[PBE0-D3(BJ) on r²SCAN+rVV10 geometries] non-crystalline MgAl2O4, one Kr atom, energetically preferred site in one glass model, centered 0.26 Å from the nearest atom of the unperturbed network, closest approach Kr–Mg at 2.60 Å (remark: not checked against measurements; a learned potential made the glass; bonds of the glass change): solution energy (from the free gas, negative if bound) = 2.52 eV
[DFT (r2SCAN)] Ta (space group #229), one boron atom captured by a single vacancy, B coordinated by 9 Ta, vacancy formation energy included, B from B2H6 releasing H2 (remark: not checked against measurements): solution energy (without zero-point energy) = 1.96 eV, solution energy (with zero-point energy) = 1.56 eV